Calculated properties

| crystal | space group | method | remark | bulk modulus [GPa] |
|---|---|---|---|---|
| ordered SrMnSn0.25Ge0.75 | I4mm, #107 | PET-OMat-S (machine-learned potential) | not the ground state | 22 |
| ordered Cd0.2Hg0.8S0.2Se0.8 | I-4m2, #119 | PET-OMAD-S (machine-learned potential) | - | 52 |
| RhAl3 | Cmcm, #63 | DFT (PBEsol) | - | 138 |
| ordered Mg0.5Cd0.25Zn0.25Se0.5S0.5 | Amm2, #38 | MACE-MPA-0 (machine-learned potential) | - | 50 |
| ordered Na0.5Li0.5BeAs | P-3m1, #164 | AM05 | - | 46 |
| LaPd5Sn2 | I4/mmm, #139 | PET-OMAD-S (machine-learned potential) | - | 123 |
| La2CuNi2 | Immm, #71 | PET-OMat-S (machine-learned potential) | - | 76 |
| TlIn3H4S4 | P1, #1 | rVV10 | - | 15 |